compound, case, functional, remark, result
pristine Pt(111), "inhibitor layer of (dimethylamino)trimethylsilane (bound by SiMe3(NMe2) → SiC5H14N* + ½ H2), A = 1.67 nm² per cell", rev-vdW-DF2//r2SCAN+rVV10, r2SCAN+rVV10 missed its lab check on layers' densities and losses, incremental reaction energy per molecule from 0 to 0.6 molecules per nm² -1.20 eV; incremental reaction energy per molecule from 0.6 to 1.2 molecules per nm² -1.00 eV; incremental reaction energy per molecule from 1.2 to 1.8 molecules per nm² -0.88 eV; incremental reaction energy per molecule from 1.8 to 2.4 molecules per nm² 0.21 eV
OH-terminated hexagonal La2O3(0001) at a coverage of 10.0 OH nm⁻², "inhibitor layer of butanethiol (bound by BuSH + OH* → C4H9S* + H2O), A = 1.20 nm² per cell", HSE06-D3(BJ)//r2SCAN+rVV10, r2SCAN+rVV10 missed its lab check on layers' densities and losses; the slab has a lower form, incremental reaction energy per molecule from 5 to 5.8 molecules per nm² -0.18 eV; incremental reaction energy per molecule from 5.8 to 6.7 molecules per nm² 0.86 eV